Calculated properties

Within N12-SX, BeNa2SnSe4 in I-42m is found to have a calculated band gap of 1.4 eV. Within HISS, a (100) slab of In3GaAlSb5 in Imm2 (4.5 Å film) is found to have a calculated band gap of 1.7 eV. A (100) slab of Pt5Cu in C2/m (11.6 Å film) was studied in HSE12s, where its calculated band gap equals 0.0 eV. A (010) slab of LuHOSe in P21/m (3.9 Å film) was studied in HSE06, where its calculated band gap equals 3.7 eV. Within HSEsol, a (110) slab of Mg4La2PtAg in Amm2 (3.9 Å film) is found to have a calculated band gap of 0.0 eV. Within HISS, Cr12SnSi3 in Fm-3 is found to have a calculated band gap of 0.0 eV. Within HSE06, a (0001) slab of tin ditelluride in P-3m1 (17.1 Å film) is found to have a calculated band gap of 0.0 eV. A (11-20) slab of YAlCO in P63mc (8.6 Å film) was studied in r2SCAN+D3(BJ), where its calculated band gap equals 1.5 eV. Within HSEsol, a thin (100)-oriented layer of MgZrSb (about 11 Å thick (on the ordered crystal's own axes), with Zn for the outermost Mg) is found to have a calculated band gap of 0.0 eV. Within HSE06, Mg3HfNi4 in P4/mmm is found to have a calculated band gap of 0.0 eV. Li2SiO3 in Cmc21 was studied in HSE06@PBE, where its calculated band gap equals 7.2 eV. Within HSE12s, a (100) slab of Ru2CuAl3 in P4/nmm (6.3 Å film) is found to have a calculated band gap of 0.0 eV.